Calculated properties

harmonic transition-state theory on r2SCAN+rVV10//rev-vdW-DF2 predicts that the reaction CH3OH* → CH3O* + H* on Ru(10-15) precovered with 8.9 CO per nm² (1.35 nm² cell) (remark: the same calculation in rev-vdW-DF2 missed its lab check on clean surfaces' barriers; the layer rearranges into a higher form than its reference, and a lower one may exist; the search may have missed a lower arrangement of the layer) has a log10 k_fwd (s⁻¹) at 200 °C of 7.5, a log10 k_fwd (s⁻¹) at 300 °C of 8.5, a log10 k_fwd (s⁻¹) at 400 °C of 9.3 and a log10 of the reverse rate constant in s⁻¹ at 300 °C, per site at unit coverages of 4.3.
PBEsol predicts that HfO2 (Pca2₁) doped with Sn at 6.25% of the cation sublattice ((001)-oriented film, ε = 0% (biaxial), one Hf30Sn2O64 special quasirandom structure, monodomain, x1 along the long cell axis, x3 along P referenced to fluorite) (remark: not checked against measurements) has an effective thin-film piezoelectric coefficient d33,f (substrate-clamped, along the surface normal) of -4.03 pm/V.
DD-RSH-CAM predicts that Re on Al's site in Al7BN8 in Cm (an ordered alloy, on the 4b site with 4 N neighbours at a mean 1.90 Å) has a d_min(Re–N), q = +1 of 1.94 Å, a displacement of Re from the lattice site in charge state +1 of 0.20 Å, a d_min(Re–N), q = 0 of 1.94 Å, a displacement of Re from the lattice site in charge state 0 of 0.31 Å, a d_min(Re–N), q = -1 of 2.06 Å and a displacement of Re from the lattice site in charge state -1 of 0.31 Å.
rev-vdW-DF2 gives the reaction SiH2Cl2* → SiH2Cl* + Cl* on Si-terminated tetragonal WSi2(112) precovered with 4.0 N(CH3)2 per nm² (slab cell with a surface area of 1.24 nm²) (remark: this method missed its lab check on clean surfaces' barriers; the barrier may be too high, as the path starts above the reactants' lowest state) a transition-state energy relative to the adsorbed reactant of 1.04 eV, an activation barrier for the back reaction starting from separately adsorbed products of 1.80 eV, a transition-state level on the energy profile, with the gas-phase reactant as zero of 0.72 eV and a ΔETS relative to the clean surface (gas-phase reference for both) of 0.62 eV.
LAK on r2SCAN geometries predicts that an In atom (bonded to 5 O; 2.69 Å from the defect) (the higher in coupling of 2 such) at interstitial H (charge +1; as a hydroxyl; nearest metals Zn at 2.4 Å, Zn at 2.5 Å, In at 2.6 Å, In at 2.7 Å and In at 2.7 Å) in amorphous In-Zn oxide (In:Zn = 1:3) (remark: such values missed their lab check, which had only other elements; a learned potential made the glass) has a C_Q (e²qQ/h) of ¹¹⁵In of 179 MHz.
PBE0-D3(BJ)//ωB97X-D3(BJ) gives the Ti(CH3)Cl2 + SiH3Cl abstraction channel of the gas-phase Ti(CH3)Cl3 + SiH3 reaction (remark: the same calculation in ωB97M-V missed its lab check on transition metals' reaction enthalpies) a reaction enthalpy ΔHr (298 K) of -44.7 kJ mol⁻¹.
DD-r2SCAN gives a cobalt substitutional on lanthanum (Co(La)) in hexagonal lanthanum sesquioxide in P-3m1, #164 (spin-polarized, total moment 6 μB at charge state +2 and 5 μB at charge state +1) (remark: the same atoms are lower as another defect; the spin is unsure; such values missed their lab check) a reorganisation energy λ for q = +2, starting at the q = +1 equilibrium geometry of 1.08 eV, a Huang–Rhys factor on the q = +2 potential energy surface, starting from the q = +1 structure of 40, a ħω_eff, charge state q = +2, along the +2/+1 configuration coordinate of 22 meV, a reorganisation energy λ for q = +1, starting at the q = +2 equilibrium geometry of 1.20 eV, a Huang–Rhys factor on the q = +1 potential energy surface, starting from the q = +2 structure of 41 and a ħω_eff, charge state q = +1, along the +2/+1 configuration coordinate of 25 meV.
r2SCAN predicts that Ge on As's site at the As core of the 90° Shockley partial in BAs in F-43m (Burgers vector 1/6⟨112⟩, line along ⟨110⟩, glide plane (111), core structure: glide set, with the double-period reconstruction, one defect per 13.5 Å of line) (remark: this method missed its lab check in Si; the clean core has a lower form, which was corrected for; the clean dislocation would itself be charged; includes the potential of a charged line, which depends on the cell) has a binding energy to the dislocation in charge state -1 (positive = attractive) of 1.14 eV.
rev-vdW-DF2 predicts that the surface reaction AlH2I* → AlHI* + H* over η2-CuAl(001) (Al/Cu termination, b < c < a setting) (remark: a lower path, on which other bonds change too, may exist; the barrier may be too low, as DFT didn't follow the whole path) has an Al-H separation at the saddle point for the dissociating bond of 2.66 Å, an imaginary frequency of the transition state (magnitude, rigid slab) of 166 cm^-1, a net charge on the adsorbate at the saddle point (Bader partitioning) of -0.95 e and an E_ZPE(TS) − E_ZPE(IS) of -0.08 eV.
DLPNO-CCSD(T)/CBS//B3LYP-D4 plus ωB97M-V/SMD solvation gives Si-Cl hydrolysis of Si(SiH3)3-Cl by H2O (halogen-etched Si cluster model, aqueous) (1 extra explicit H2O, pure water with no added etchant, direct, adduct-free) (remark: this method missed its lab check; rough, as its top isn't a saddle; a lower path may exist) a Δ‡G at 25 °C (greatest increase from the reactants or any preceding local minimum) of 98.6 kJ mol⁻¹ and a base-10 logarithm of the per-bond Eyring rate (s⁻¹) in neat water at 25 °C of -4.5.
r2SCAN ΔSCF on r2SCAN+rVV10 geometries predicts that a C atom (bonded to 3 H and C; one of 2 alike) of intact adsorbed HNEt2 on amorphous HfO2 with 6.7 OH groups/nm² (adsorbate coverage of 0.84 per nm²) (remark: not checked against measurements; one small patch, and a learned potential made the glass) has a core-level C 1s binding-energy shift (relative to C bonded to 3 H and C in gaseous HNEt2) of -0.88 eV, an initial-state part of the C 1s shift (relative to C bonded to 3 H and C in gaseous HNEt2) of 0.29 eV and a final-state (screening) part of the C 1s shift (relative to C bonded to 3 H and C in gaseous HNEt2) of -1.17 eV.
HISS predicts that a gallium substitutional on silicon next to a zirconium substitutional on silicon (Ga(Si)–Zr(Si)) in α-quartz silicon(IV) oxide (M_tot = 2 μ_B at q = +1, M_tot = 1 μ_B at q = 0, metastable state at q = +1) (remark: the same atoms are lower as another defect; such values missed their lab check) has a vertical photoluminescence energy for electron capture at charge +1 of 6.71 eV and an optical ionization energy (vertical) for hole detrapping from charge +1 of 2.27 eV.
DD-PBE0 on HSE06 geometries gives P on Ge's site next to P on Si's site in zinc-blende SiGe in F-43m (an ordered alloy, charge +1, spin 1/2, about C3v symmetry, nucleus: Si with 4 Ge at 2.40 Å, 7.95 Å from the atom with the most spin, mean of 3 alike) a N↑ − N↓ in the atom's Voronoi cell of 0.015 electrons.
r2SCAN with half a core hole predicts that an O atom (neighbours Zn at 1.98 Å (which has 4 O), Zn at 2.01 Å (4 O), Zn at 2.02 Å (4 O), Zn at 2.14 Å (4 O), Zn at 2.24 Å (4 O); 2.37 Å from the defect) at an O vacancy (charge +2; the missing O was bonded to 4 Zn; nearest metals Zn at 1.7 Å, Zn at 2.4 Å, Zn at 2.7 Å, Zn at 2.9 Å and In at 3.1 Å) in amorphous In-Zn oxide (In:Zn = 1:5) (1 eV broadening, energy scale calibrated to ZnO's measured peak) (remark: not checked against measurements; a learned potential made the glass; includes a lasting rearrangement of the glass) has a σ_peak (O K-edge absorption, 1st of 2 peaks) of 1.27 Mb and an O K-edge XAS peak cross-section (peak 2 of 2) of 0.55 Mb.
r2SCAN gives an O atom (bonded to 2 In, 1 Ga and 1 Zn; 3.99 Å from the defect) at interstitial H (charge -1; as a hydroxyl; nearest metals Zn at 2.2 Å, In at 2.4 Å, In at 2.6 Å, Zn at 2.7 Å and Zn at 2.8 Å) in amorphous In-Ga-Zn-O (In:Ga:Zn = 2:1:3) (remark: not checked against measurements; a learned potential made the glass; it may ionize in a larger cell; metals trap two of the electrons, and in HSE06 such forms are almost never as stable as charge +1; without the cell's charged background, about 0.2 eV higher per unit of positive charge; with the core hole its sign may differ) an initial-state ΔBE(O 1s) vs. the O mean in the defect-free film of 0.04 eV and a defect-induced initial-state shift in the O 1s binding energy of the same atom of -0.31 eV.
DLPNO-CCSD(T)/CBS//B3LYP-D4 plus ωB97M-V/SMD solvation gives the Si-H cleavage reaction between the F⁻ anion and silicon in aqueous media (cluster model: Si(SiH3)3-H) (no extra explicit H2O, [etchant] = 1 M, associative mechanism) (remark: this method missed its lab check; the vibrations don't confirm a saddle; with so few waters the separated reactants lie too high, so the etchant seems too reactive) a G(TS1) − G(separated reactants) for Si–F formation at 25 °C of 13.6 kJ mol⁻¹.
r2SCAN predicts that a substrate-free layer, 0.93 nm thick, parallel to the (010) plane of rhodium monosilicide in Pnma, #62 (6-atomic-layer-thick film) (remark: this method missed its lab check on elements' work functions) has a work function Φ of 4.83 eV.
TASK on r2SCAN+rVV10 geometries gives a shorted capacitor of polar (Pca21) Hf0.5Zr0.5O2 (001) on Ti-ended TiN(111) and under Ta-ended TaN(111) (8 cation planes thick, ordered alloy, rock-salt TiN and rock-salt TaN strained to fit the film, abrupt single-domain model, polarization counted from cubic fluorite, at the bottom electrode) (remark: the same calculation in r2SCAN+rVV10 missed its lab check; an electrode reconstructed; includes any change in the interface's bonding) a switching-induced shift of the electron injection barrier (P away from minus toward the electrode) of 0.81 eV.
HSE06 (partly with r2SCAN force constants) + T-matrix gives a phosphorus substitutional on beryllium (P(Be)) in bromellite (beryllium monoxide) (net charge +3 e) (remark: not checked against measurements; the defect's scattering is probably a little low; a charged defect's resonance can depend on the cell's size; from a small supercell, whose images affect the defect strongly; the force constants are rough) a lowest resonance frequency in phonon scattering from the phase shifts, including broad resonances of 7.9 THz.
r2SCAN gives the 13 non-hydroxyl O atoms (those within 4 Å of the defect) at interstitial H (charge -1; as a hydroxyl; nearest metals Ga at 2.2 Å, Ga at 2.3 Å, In at 2.7 Å, Ga at 3.3 Å and Ga at 3.6 Å) in amorphous In-Ga oxide (In:Ga = 1:5) (remark: not checked against measurements; a learned potential made the glass; the structure isn't a minimum in HSE06; it may ionize in a larger cell; metals trap two of the electrons, and in HSE06 such forms are almost never as stable as charge +1; without the cell's charged background, about 0.2 eV higher per unit of positive charge) a mean initial-state ΔEB(O 1s) relative to the same atoms with no defect of -0.01 eV.
ωB97M-V//r2SCAN+rVV10 gives SiF4 adsorbed on bare bixbyite In2O3(111) (coverage 0.56 per nm², intact) (remark: not checked against measurements; at best metastable, as a reacted form is lower in r2SCAN+rVV10) an adsorption energy, negative when adsorption is favourable of -1.66 eV.
B2GP-PLYP-D3(BJ)//ωB97X-D3(BJ) predicts that the gas-phase dissociative ionization e⁻ + AsMe2(NiPr2) → AsMe2⁺ + NiPr2 + 2 e⁻ (remark: not checked against measurements) has a 0 K thermochemical threshold energy of 10.21 eV.
binary-encounter-Bethe (BEB) theory on G0W0 levels//ωB97X-D3(BJ) predicts that gaseous Zn(NH2)2 (name: diamidozinc) (remark: not checked against measurements) has an electron-impact TICS at 70 eV of 8.41 Å², an electron-impact TICS at 100 eV of 8.52 Å², an electron-impact TICS at 200 eV of 7.42 Å², an electron-impact TICS at 500 eV of 4.86 Å² and an electron-impact TICS at 1000 eV of 3.12 Å².
rev-vdW-DF2 predicts that subsurface interstitial S under the Ni-terminated δ-Ni2Si(100) surface (b < a < c setting, S coverage 1.9 nm⁻², lowest-energy site 2.15–4.3 Å deep) (remark: a host atom moved far off its site; metastable, as a structure with a displaced host atom lies over 1 eV lower) has a ν_min(S) (lowest of 3 modes, fixed host) of 306 cm^-1, a middle of the three vibrational frequencies of S (host atoms fixed) of 336 cm^-1 and a highest of the three S normal-mode frequencies in a rigid host of 437 cm^-1.
r2SCAN on r2SCAN+rVV10 geometries predicts that 2H-MoSe2 (P63/mmc) with 6.25% of the Se atoms replaced by I (2.0×10²¹ cm⁻³) (bulk layered compound, periodic impurities in the neutral charge state, lattice vectors from r2SCAN+rVV10 before doping, SOC off) (remark: not checked against measurements; the sampled k-points may miss some valleys) has a Fermi level referenced to the CBM in the charged, jellium-compensated undoped cell with as many conduction electrons of 0.240 eV.
r2SCAN ΔSCF predicts that a silver substitutional on zinc next to an aluminum substitutional on zinc (Ag(Zn)–Al(Zn)) in sphalerite (zinc monosulfide) (charge 0, atom: S with 1 Al at 2.23 Å, 2 Zn at 2.34 Å and 1 Ag at 2.51 Å, 2.2 Å from the defect) (remark: such values missed their lab check, which had only other elements) has a S 2p BE shift vs. pristine crystal of 0.04 eV, an initial-state S 2p binding-energy shift with respect to the pristine crystal of -0.04 eV and a core-hole screening component of the sulfur 2p XPS chemical shift vs. the defect-free crystal of 0.08 eV.
rev-vdW-DF2 with spin-orbit coupling gives a heterobilayer of HfSSe over HfS2, stacked AbC BaC, with atomic planes Se, Hf, S from the bottom up in the upper layer (site order bottom to top, uppercase = anion, coherently strained layers) (remark: not checked against measurements) a zone-center VBM energy with the top-side vacuum level set to zero of -5.714 eV, a layer-projected weight of the valence band maximum (VBM) on layer 1 from the bottom of 0.00 %, a layer-projected weight of the valence band maximum (VBM) on layer 2 from the bottom of 100 %, an E_CBM(M) − E_vac (top side) of -5.390 eV, a wavefunction weight on layer 1 from the bottom at the conduction band edge Ec of 98 % and a wavefunction weight on layer 2 from the bottom at the conduction band edge Ec of 2 %.
r2SCAN gives manganese diffusion via vacancies in niobium(III) nitride in P-6m2, #187 (substitutional on the N site, paired with V_N) (remark: not checked against measurements; an upper bound; a lower path may be missing; activation energies built on it missed their lab check) a migration energy in the (001) plane of 3.42 eV, an Em (3D), upper bound of 5.08 eV and a highest saddle-point energy for solute jumps, relative to the most stable solute–vacancy pair of 2.25 eV.
r2SCAN+rVV10 predicts that diamond(100)-(2×1), with one H on each dimer atom, after replacing 7.9 H per nm² by Cl (1.01 nm² cell) has a mean QTAIM (Bader) atomic charge in the starting surface, surface C subsequently bonded to 1 added Cl of 0.01 e, a final-state mean Bader charge of surface carbon bonded to 1 added Cl of 0.12 e, a mean C–C back-bond length before modification, for back bonds that stay intact, surface C bonded to 1 of the added Cl of 1.566 Å and an average length of the unbroken C–C back bonds after surface modification, for surface C atoms with 1 added Cl attached of 1.566 Å.
HSE06 on r2SCAN geometries gives a Zn atom (neighbours O at 1.87 and 1.98 Å; H at 1.59 Å; nearest metal Zn at 2.64 Å; 1.59 Å from the defect) at an O vacancy holding one H (charge -1; as H on metal; the missing O was bonded to 1 Ga and 2 Zn; nearest metals Zn at 1.2 Å, Zn at 1.8 Å, Ga at 1.9 Å, Zn at 3.3 Å and Ga at 3.8 Å) in InGaZnO4 in a low-density amorphous state at 5.53 g/cm³ (remark: such values missed their lab check; a learned potential made the glass; it may ionize in a larger cell; metals trap two of the electrons, and in HSE06 such forms are almost never as stable as charge +1) a ⁶⁷Zn quadrupole coupling constant (C_Q) of 47.2 MHz and an EFG asymmetry parameter η of 0.74.
rev-vdW-DF2//r2SCAN+rVV10 predicts that the removal of one surface atom as H2O(g) on hydroxylated α-Al2O3(1-102), with 4.1 terminal OH and 4.1 bridging OH per nm², after adsorbing 6.6 HF per nm² (1.22 nm² slab cell) (remark: not checked against measurements; a rebuilt layer, which a real surface needn't reach; an upper bound; the starting surface has a lower form) has a removal energy of the most easily removed site found, with surface species providing any ligands of 0.71 eV.
optB86b-vdW on r2SCAN geometries predicts that Bi on Si's site in NiSi in Pnma (remark: not checked against measurements) has a dissolution energy of Bi with elemental bulk Bi and Si as reference states of 2.72 eV.